DFT results

| formula | system | theory | remark | result |
|---|---|---|---|---|
| α-cristobalite SiO2(101) with a single-silanol density of 4.9 nm⁻² | band of the O-H stretch of weakly hydrogen-bonded OH bonded to Si (the higher in wavenumber of 2 such; 2 modes per cell) at the reacting site before the step O-H* + Hf(MeCp)2Me(OMe) → O-Hf(MeCp)Me(OMe)* + MeCpH, 1.6 nm² cell | PBEsol | not checked against measurements; rough, from few k-points | integrated IR absorption intensity per cell, summed over both in-plane polarisations 790 km/mol |
| hydrogen-terminated silicon (110) with one hydrogen atom on every surface atom | band of the antisymmetric deformation of CH3 bonded to Si (6 modes per cell) at the reacting site after the step Si-H* + SiMe3(NMe2) → Si-SiMe3* + HNMe2, 1.3 nm² cell | r2SCAN+rVV10 | not checked against measurements; the product may have lower forms | out-of-plane IR intensity per cell 4.0 km/mol |
| β-phase Si3N4 (0001) surface with areal densities of 6.0 NH2/nm² and 6.0 NH/nm² | band of the rock of CH3 bonded to C (mixed with the C-C stretch of CH3 bonded to C; the 3rd highest in wavenumber of 4 such; 4 modes per cell) at the reacting site after the step N-H* + Mo(NtBu)2(NMe2)2 → N-Mo(NtBu)2(NMe2)* + HNMe2, 1.5 nm² cell | rev-vdW-DF2 | not checked against measurements; the product may have lower forms | out-of-plane IR intensity per cell 0.1 km/mol |